Computed values

Within r2SCAN on r2SCAN+rVV10 geometries, a C atom (in C6H17HfN2O; bonded to 3 H and N; one of 2 alike) of the adsorbed product of the step O-Hf(NEtMe)3* + H2O → O-Hf(NEtMe)2(OH)* + HNEtMe (earlier: Hf(NEtMe)4 binds at O-H and loses NEtMe as HNEtMe) on OH-terminated amorphous Ta2O5 (4.7 OH nm⁻²) (adsorbate coverage of 0.79 per nm²) (remark: one small patch, and a learned potential made the glass; the surface is metastable, as it has a lower form; the product may have lower forms) is found to have a Bader charge on C in the ground state of 0.35 e, a C Bader charge (core-hole state, incl. hole charge) of -0.73 e and a Bader electrons gained by the adsorbate upon core-hole creation (overestimates the charge transfer) of 0.09. A C atom (in C2H3Cl2HfO2; bonded to 2 O and C) of the adsorbed product of the step O-HfCl3* + AcOH → O-HfCl2(OAc)* + HCl (earlier: HfCl4 binds at O-H and loses Cl as HCl) on (101) surface of α-cristobalite SiO2 with a single-silanol density of 4.9 nm⁻² (adsorbate coverage of 0.61 per nm²) was studied in r2SCAN on r2SCAN+rVV10 geometries (remark: the product may have lower forms), where its Bader charge on C in the ground state equals 1.57 e. Within r2SCAN on r2SCAN+rVV10 geometries, a C atom (bonded to O and Mo; one of 5 alike) of intact adsorbed Mo(CO)6 on adsorbate-free β-Ga2O3(010) (adsorbate coverage of 0.73 per nm²) (remark: the surface is metastable, as it has a lower form) is found to have a Bader charge on C in the ground state of 0.92 e and a spread of the C 1s initial-state shifts across like atoms (highest minus lowest) of 0.67 eV. A C atom (in C2H6Al; bonded to 3 H and Al; C-Al 1.95 Å) of the adsorbed product of the step AlMe3 → AlMe2* + Me* on pristine InP(110) (adsorbate coverage of 0.68 per nm²) was studied in r2SCAN on r2SCAN+rVV10 geometries (remark: the product may have lower forms), where its Bader charge on C in the ground state equals -0.67 e, its C Bader charge (core-hole state, incl. hole charge) equals -1.35 e and its Bader electrons gained by the adsorbate upon core-hole creation (overestimates the charge transfer) equals 0.20. A C atom (bonded to H and 2 C, and to Mo of the surface; C-C 1.46 to 1.47 Å, C-surface Mo 2.45 Å) of intact adsorbed (benzene)(1,3-cyclohexadiene)ruthenium on bare Mo(110) (coverage 0.89 per nm²) was studied in r2SCAN on r2SCAN+rVV10 geometries (remark: partly dissociated, with a bond stretched by over 18%), where its Bader charge on C in the ground state equals -0.27 e, its C Bader charge (core-hole state, incl. hole charge) equals -1.22 e and its Bader electrons gained by the adsorbate upon core-hole creation (overestimates the charge transfer) equals 0.87. A C atom (in CH3; bonded to 3 H, and to Ga of the surface) of reacted AlMe2(OiPr) (split into C4H10AlO (on Ga and N) and CH3 (on Ga)) on bare GaN(10-10) (coverage 1.01 per nm²) was studied in r2SCAN on r2SCAN+rVV10 geometries (remark: other products may be lower), where its Bader charge on C in the ground state equals -0.42 e, its C Bader charge (core-hole state, incl. hole charge) equals -1.21 e and its Bader electrons gained by the adsorbate upon core-hole creation (overestimates the charge transfer) equals 0.37. C diffusing interstitially in TiAlN2 (space group I41/amd) (at rest C takes a site of N and pushes that atom out, at the highest saddle for diffusion within the (001) plane, C next to 2 Al and 2 N and 4 Ti) was studied in r²SCAN, where its Bader charge on C equals -1.48 e and its C Bader volume equals 10.2 Å³. A C atom (bonded to 3 H and N; one of 4 alike) of intact adsorbed SiMe2(NMe2)2 on pristine Cu2O(111) (adsorbate coverage of 0.81 per nm²) was studied in r2SCAN on r2SCAN+rVV10 geometries (remark: another termination may be more stable; the surface is metastable, as it has a lower form), where its Bader charge on C in the ground state equals 0.36 e, its C Bader charge (core-hole state, incl. hole charge) equals -0.76 e, its Bader electrons gained by the adsorbate upon core-hole creation (overestimates the charge transfer) equals 0.14 and its spread of the C 1s initial-state shifts across like atoms (highest minus lowest) equals 0.29 eV. A C atom (in C14H17Ru; bonded to 2 H and 2 C; one of 2 alike) of reacted Ru(EtCp)2 (split into C14H17Ru (on Ta) and H (on Ta)) on uncovered (110) face of tantalum (adsorbate coverage of 0.81 per nm²) was studied in r2SCAN on r2SCAN+rVV10 geometries (remark: other products may be lower; a charge-transfer final state, so the main line may lie higher), where its C Bader charge (core-hole state, incl. hole charge) equals -1.04 e and its Bader electrons gained by the adsorbate upon core-hole creation (overestimates the charge transfer) equals 0.69. Within r2SCAN on r2SCAN+rVV10 geometries, a C atom (in C5H5; bonded to H and 2 C, and to Pd of the surface; one of 5 alike) of reacted MgCp2 (split into C5H5Mg (on Pd) and C5H5 (on Pd)) on uncovered (111) face of palladium (adsorbate coverage of 0.95 per nm²) (remark: other products may be lower) is found to have a Bader charge on C in the ground state of -0.10 e, a C Bader charge (core-hole state, incl. hole charge) of -1.17 e, a Bader electrons gained by the adsorbate upon core-hole creation (overestimates the charge transfer) of 0.84 and a spread of the C 1s initial-state shifts across like atoms (highest minus lowest) of 0.22 eV. Within r2SCAN on r2SCAN+rVV10 geometries, a C atom (bonded to 3 C and Ru) of intact adsorbed Ru(EtCp)2 on distorted form of the adsorbate-free c-TaN(100) surface (adsorbate coverage of 0.65 per nm²) (remark: the thin slab distorts; the surface is metastable, as it has a lower form; a lower magnetic state wasn't used; partly dissociated, with a bond stretched by over 18%; a bond of the surface opens) is found to have a Bader charge on C in the ground state of -0.20 e, a C Bader charge (core-hole state, incl. hole charge) of -1.24 e and a Bader electrons gained by the adsorbate upon core-hole creation (overestimates the charge transfer) of 0.71. A C atom (in C2H5Zn; bonded to 3 H and C) of the adsorbed product of the step O-H* + ZnEt2 → O-ZnEt* + C2H6 on hydroxylated SnO2(110) surface of rutile carrying 4.7 terminal plus 4.7 bridging OH per nm² (adsorbate coverage of 0.78 per nm²) was studied in r2SCAN on r2SCAN+rVV10 geometries (remark: the product may have lower forms), where its Bader charge on C in the ground state equals 0.05 e, its C Bader charge (core-hole state, incl. hole charge) equals -1.07 e and its Bader electrons gained by the adsorbate upon core-hole creation (overestimates the charge transfer) equals 0.12. A C atom (bonded to 3 H and C, and to Ti of the surface) of intact adsorbed SiH3(NiPr2) on bare C54-phase TiSi2(001) (adsorbate coverage of 0.64 per nm²) was studied in r2SCAN on r2SCAN+rVV10 geometries (remark: the thin slab distorts; the surface is metastable, as it has a lower form; a bond of the surface opens), where its Bader charge on C in the ground state equals -0.07 e, its C Bader charge (core-hole state, incl. hole charge) equals -1.14 e and its Bader electrons gained by the adsorbate upon core-hole creation (overestimates the charge transfer) equals 0.44. Within r2SCAN on r2SCAN+rVV10 geometries, a C atom (in C8H25HfN4; bonded to 3 H and N; C-N 1.44 Å; one of 6 alike) of reacted Hf(NMe2)4 (turned into C8H25HfN4 (with H from the slab, on O)) on Si0.5Ge0.5(100), with OH on each dimer's Si and H on its Ge, on alternate sides of the row (coverage 0.82 per nm²) (remark: one random arrangement of the alloy; other products may be lower) is found to have a Bader charge on C in the ground state of 0.47 e, a C Bader charge (core-hole state, incl. hole charge) of -0.74 e, a Bader electrons gained by the adsorbate upon core-hole creation (overestimates the charge transfer) of 0.11 and a spread of the C 1s initial-state shifts across like atoms (highest minus lowest) of 0.21 eV. Within r2SCAN on r2SCAN+rVV10 geometries, a C atom (bonded to 2 C and N) of intact adsorbed aniline on hydroxylated m-HfO2(001) at a bridging OH coverage of 7.6 nm⁻² (adsorbate coverage of 0.95 per nm²) is found to have a Bader charge on C in the ground state of 0.32 e, a C Bader charge (core-hole state, incl. hole charge) of -0.88 e and a Bader electrons gained by the adsorbate upon core-hole creation (overestimates the charge transfer) of 0.11. Within r²SCAN, a single C atom inserted into amorphous Ru80P20 (one periodic cell, energetically preferred site, d(Ru) = 2.06, 2.07, 2.07, 2.11, 2.19, 2.20 Å) (remark: a learned potential made the glass) is found to have a Bader charge on C of -0.73 e, an approximate V̄_C per atom of 5.9 Å³ and a greatest distance moved by a host atom (one of the ruthenium atoms) of 0.46 Å. A C atom (bonded to 2 H and 2 C; one of 2 alike) of intact adsorbed BuNH2 on uncovered (0001) face of cobalt (adsorbate coverage of 1.19 per nm²) was studied in r2SCAN on r2SCAN+rVV10 geometries (remark: the hole is probably overscreened in this small cell), where its C Bader charge (core-hole state, incl. hole charge) equals -1.09 e and its Bader electrons gained by the adsorbate upon core-hole creation (overestimates the charge transfer) equals 0.35. A C atom (bonded to O and 2 C; one of 2 alike) of intact adsorbed hexafluoroacetylacetone (enol) on fluorinated wurtzite ZnO(10-10) with 11.9 F per nm² (adsorbate coverage of 0.75 per nm²) was studied in r2SCAN on r2SCAN+rVV10 geometries (remark: the surface is metastable, as it has a lower form; at best metastable, as a reacted form is lower; a bond of the surface opens; less sure, as electrons probably drifted into a level that the hole pulls down), where its C Bader charge (core-hole state, incl. hole charge) equals -0.26 e and its Bader electrons gained by the adsorbate upon core-hole creation (overestimates the charge transfer) equals 0.34. A C atom (in C8H20N2Si; bonded to 3 C and N; C-C 1.52 to 1.53 Å, C-N 1.52 Å) of reacted SiH2(NHtBu)2 (split into C8H20N2Si (on O and Ru) and 2 × H (on Ru)) on Ru(0001)-p(2×2)-O (θ = 1/4, hcp sites) (adsorbate coverage of 0.57 per nm²) was studied in r2SCAN on r2SCAN+rVV10 geometries (remark: other products may be lower), where its Bader charge on C in the ground state equals 0.34 e, its C Bader charge (core-hole state, incl. hole charge) equals -0.72 e and its Bader electrons gained by the adsorbate upon core-hole creation (overestimates the charge transfer) equals 0.48. A C atom (bonded to 3 F and C) of intact adsorbed CF3COOH on bare Ge(100), with buckled dimers (p(2×2)) (coverage 0.78 per nm²) was studied in r2SCAN on r2SCAN+rVV10 geometries, where its Bader charge on C in the ground state equals 1.84 e. Within r2SCAN on r2SCAN+rVV10 geometries, a C atom (bonded to 2 H, O and C) of intact adsorbed EtOH on unterminated 4H-SiC(11-20) surface (adsorbate coverage of 0.93 per nm²) (remark: at best metastable, as a reacted form is lower; less sure, as electrons probably drifted into a level that the hole pulls down) is found to have a C Bader charge (core-hole state, incl. hole charge) of -0.60 e and a Bader electrons gained by the adsorbate upon core-hole creation (overestimates the charge transfer) of 0.21. A C atom (in C4F5; bonded to 2 F and C) of reacted hexafluorobutadiene (split into C4F5 (on Mg and O) and F (on Mg)) on bare MgO(100) (coverage 0.71 per nm²) was studied in r2SCAN on r2SCAN+rVV10 geometries (remark: other products may be lower; less sure, as electrons probably drifted into a level that the hole pulls down), where its C Bader charge (core-hole state, incl. hole charge) equals 0.27 e and its Bader electrons gained by the adsorbate upon core-hole creation (overestimates the charge transfer) equals 0.20. Within r2SCAN on r2SCAN+rVV10 geometries, a C atom (bonded to 6 Ti of the surface) of reacted Mo(CO)6 (split into C4MoO4 (on Ti), C (on Ti), O (on Ti) and CO (on Ti)) on uncovered (0001) face of titanium (adsorbate coverage of 0.84 per nm²) (remark: other products may be lower) is found to have a Bader charge on C in the ground state of -2.11 e, a C Bader charge (core-hole state, incl. hole charge) of -1.94 e and a Bader electrons gained by the adsorbate upon core-hole creation (overestimates the charge transfer) of 0.83. A C atom (in C2H6N; bonded to 3 H and N; one of 2 alike) of the adsorbed product of the step Ti(NMe2)4 → Ti(NMe2)3* + NMe2* on W(110) with half a monolayer of O adsorbed at three-fold hollows in a (2×1) pattern (adsorbate coverage of 0.88 per nm²) was studied in r2SCAN on r2SCAN+rVV10 geometries (remark: the product may have lower forms), where its Bader charge on C in the ground state equals 0.32 e, its C Bader charge (core-hole state, incl. hole charge) equals -0.77 e, its Bader electrons gained by the adsorbate upon core-hole creation (overestimates the charge transfer) equals 0.47 and its spread of the C 1s initial-state shifts across like atoms (highest minus lowest) equals 0.11 eV. A C atom (in C7H12HfNO; bonded to 3 H and N; one of 2 alike) of the adsorbed product of the step O-Hf(C5H5)(NMe2)2* + H2O → O-Hf(C5H5)(NMe2)(OH)* + HNMe2 (earlier: HfCp(NMe2)3 binds at O-H and loses NMe2 as HNMe2) on hydroxylated monoclinic ZrO2(001), with 7.5 bridging OH per nm² (coverage 0.93 per nm²) was studied in r2SCAN on r2SCAN+rVV10 geometries (remark: the product may have lower forms), where its Bader charge on C in the ground state equals 0.36 e, its C Bader charge (core-hole state, incl. hole charge) equals -0.77 e and its Bader electrons gained by the adsorbate upon core-hole creation (overestimates the charge transfer) equals 0.14. Within r²SCAN, the bound C–vacancy pair, with the vacancy on the Mo site, in Mo3Si (space group Pm-3n) (C with 1 Si and 5 Mo neighbors) is found to have a Bader charge on C of -1.52 e and a C Bader volume of 11.4 Å³. a single C atom inserted into amorphous Al60Ti40 (in one cell, at the highest saddle of the easiest endless path, with nearby atoms Al 1.94, Ti 2.01, Ti 2.01, Ti 2.07, Al 2.13 Å away) was studied in r²SCAN (remark: a learned potential made the glass), where its Bader charge on C equals -2.37 e, its approximate V̄_C per atom equals 10.0 Å³, its C-induced change in total cell magnetization equals 0.13 μ_B and its greatest distance moved by a host atom (one of the aluminum atoms) equals 0.47 Å.